Simulation summary

CaF₂HK (Pnma) by DFT (r2SCAN) -> volume per atom 16.9 Å³ per atom